Formula  Symmetry  Case  Method  DOS within ~0.4 eV of EF [states/eV per atom]
Ge5Si3Sn4  Cm  Ga_Sn (site 2 of 4), 25% Ga doping  DFT (PBEsol)  0.195
C7Hf3Nb3Ta  Cm  V_Nb[0] (site 3 of 3), periodic cell with 42 atoms  hybrid DFT (HSE06)  0.231
ScRu2RhGa4  R-3m  Sn substituting for Ga (next to 6 Ga, 1 Rh, 4 Ru and 3 Sc), 1 in 16  rev-vdW-DF2  0.381
Pt2Rh  I4/mmm  V_Pt[0], periodic cell with 27 atoms  r2SCAN+D3(BJ)  1.437